First-principles data

Within DFT-r2SCAN, intermetallic Hf2IrPd (#225) is found to have a real part of the dielectric constant at a wavelength of 633 nm of -8.6 and an imaginary relative permittivity (2nk) at 633 nm of 8.6.

Within DFT-r2SCAN, La2PdCu3Zn4 (P-4m2) is found to have a real part of the dielectric constant at a wavelength of 633 nm of -13 and an imaginary relative permittivity (2nk) at 633 nm of 13.